Computed values

TiWO₅ (space group Pmm2, #25) by WC -> density of states within about 0.4 eV of the Fermi level 0.121 states/eV per atom
ordered Ge₀.₅Si₄.₅C₂ (space group Cm, #8) by DFT-r2SCAN -> density of states within about 0.4 eV of the Fermi level 0.081 states/eV per atom
Zr₄GeSb₇ (space group Pm, #6), ε_biax = +1.6% in the (001) plane, all other strains zero by DFT-PBEsol -> density of states within about 0.4 eV of the Fermi level 0.322 states/eV per atom, mean in-plane stress, positive in tension 3.466 GPa
TiSeTe (space group Pm, #6), cell parameters taken from MoSeTe by DFT (LDA) -> density of states within about 0.4 eV of the Fermi level 0.472 states/eV per atom
TiVO₄ (space group I4̄m2, #119), relaxed from the Imm2 structure by DFT (LDA) -> density of states within about 0.4 eV of the Fermi level 0.476 states/eV per atom, spin polarisation near the Fermi level 68.71 %, largest spin moment on one atom 0.770 μB
Sn7Si5 (space group P3m1) by DFT-r2SCAN -> density of states within about 0.4 eV of the Fermi level 0.156 states/eV per atom
Cu2CoSnSe4 (space group Fmm2) by DFT (LDA) -> density of states within about 0.4 eV of the Fermi level 0.603 states/eV per atom, largest spin moment on one atom 1.263 μB
iron (space group I4/mmm, #139) by DFT-PBE -> density of states within about 0.4 eV of the Fermi level 1.284 states/eV per atom, largest spin moment on one atom 1.586 μB; vs observed: Fe (γ (fcc)): ordered moment = 0.7 μB (for Fe, precipitates in fcc copper, 1.5-4.6 K, neutron diffraction)
HfTi4Se10 (space group P-3m1), +1.2% biaxial strain in the (0001) plane by PBE+D3(BJ) -> density of states within about 0.4 eV of the Fermi level 0.294 states/eV per atom, energy relative to the unstrained cell 2.343 meV/atom, mean in-plane stress, positive in tension 1.573 GPa
Ruddlesden-Popper Sr3Fe2O6 (space group I4/mmm) by DFT-PBE (remark: doubtful) -> density of states within about 0.4 eV of the Fermi level 0.337 states/eV per atom, spin polarisation near the Fermi level -57.68 %
Fe₂OF₃ (space group Cmcm, #63) by LDA+U (remark: not the ground state; doubtful) -> density of states within about 0.4 eV of the Fermi level 0.326 states/eV per atom, spin polarisation near the Fermi level -100 %
Sr3Ti2RuO9 (space group P4/mmm) by r²SCAN+rVV10 -> density of states within about 0.4 eV of the Fermi level 0.104 states/eV per atom, spin polarisation near the Fermi level -52.70 %, largest spin moment on one atom 1.446 μB
ordered Hf₀.₅Zr₀.₅As₂ (space group Pmn2₁, #31), +1.5% biaxial strain parallel to (100) by revPBE -> density of states within about 0.4 eV of the Fermi level 0.170 states/eV per atom, energy relative to the unstrained cell 5.338 meV/atom, mean in-plane stress, positive in tension 2.900 GPa
Ta₂InSnS₄ (space group P6̄m2, #187), +0.75% [0001] uniaxial strain by DFT-PBEsol -> density of states within about 0.4 eV of the Fermi level 0.348 states/eV per atom, energy relative to the unstrained cell 0.517 meV/atom, uniaxial stress, positive in tension 1.134 GPa
ordered Ta₀.₅Nb₀.₅N (space group P6̄, #174), +1.5% biaxial strain parallel to (0001) by DFT-PBEsol (remark: doubtful) -> density of states within about 0.4 eV of the Fermi level 0.132 states/eV per atom
germanium (space group Fm3̄m, #225), P = 1.5 GPa by DFT-PBE -> density of states within about 0.4 eV of the Fermi level 0.436 states/eV per atom
Pt2SeTe3 (space group C2/m) by rev-vdW-DF2 -> density of states within about 0.4 eV of the Fermi level 0.351 states/eV per atom, energy relative to the Cm order -3.829 meV/atom
W₃VSe₂Te₆ (space group Pm, #6) by SCAN -> density of states within about 0.4 eV of the Fermi level 0.313 states/eV per atom
ZrNb₃O₈ (space group Pmmm, #47) by DFT-PBEsol -> density of states within about 0.4 eV of the Fermi level 0.492 states/eV per atom
Ga₄B₂N₃Sb₃ (space group Cm, #8) by DFT-PBEsol (remark: doubtful) -> density of states within about 0.4 eV of the Fermi level 0.266 states/eV per atom
CrFePtPd (space group Pmm2, #25) by DFT (LDA) -> density of states within about 0.4 eV of the Fermi level 1.009 states/eV per atom, largest spin moment on one atom 2.747 μB
MoRu₂IrO₈ (space group Cmm2, #35) by DFT (LDA) -> density of states within about 0.4 eV of the Fermi level 0.466 states/eV per atom
nickel indium sulfide (space group Fd3̄m, #227), -2.25% [111] uniaxial strain by DFT-r2SCAN -> density of states within about 0.4 eV of the Fermi level 0.385 states/eV per atom, spin polarisation near the Fermi level -71.47 %, largest spin moment on one atom 1.232 μB
Co₄B₃ (space group C2/c, #15), +1% [001] uniaxial strain by DFT-PBE -> density of states within about 0.4 eV of the Fermi level 0.948 states/eV per atom, spin polarisation near the Fermi level -25.05 %, largest spin moment on one atom 0.343 μB, energy relative to the unstrained cell 0.600 meV/atom, uniaxial stress, positive in tension 2.332 GPa
YScTa₂Ga₄As₄ (space group C222, #21), -1% [100] uniaxial strain by PW91 -> density of states within about 0.4 eV of the Fermi level 0.429 states/eV per atom
Ba₃Sr₃Mn₂N₆ (space group P6̄, #174), +3% biaxial strain parallel to (0001) by DFT-PBEsol -> density of states within about 0.4 eV of the Fermi level 0.449 states/eV per atom, spin polarisation near the Fermi level 55.27 %, largest spin moment on one atom 1.075 μB, energy relative to the unstrained cell 4.511 meV/atom, mean in-plane stress, positive in tension 1.088 GPa
Ga4Al2N5P (space group P3m1) by DFT (LDA) -> density of states within about 0.4 eV of the Fermi level 0.055 states/eV per atom
GaAl₂Br₉ (space group P3̄m1, #164) by DFT-PBE (remark: doubtful) -> density of states within about 0.4 eV of the Fermi level 0.317 states/eV per atom
Ti₂Mo₂SeTe₇ (space group P3m1, #156), -2.4% biaxial strain parallel to (0001) by optB86b-vdW -> density of states within about 0.4 eV of the Fermi level 0.576 states/eV per atom
WMo₂TiSe₈ (space group P6̄m2, #187) by GFN1-xTB (tight binding) -> density of states within about 0.4 eV of the Fermi level 0.398 states/eV per atom
VSn2 (space group Fddd) by DFT-r2SCAN -> density of states within about 0.4 eV of the Fermi level 0.636 states/eV per atom
Pb₂HfNbO₆ (space group P4/mmm, #123), 33% unlike-species pairs, P4/mmm ordering by DFT-r2SCAN -> density of states within about 0.4 eV of the Fermi level 0.339 states/eV per atom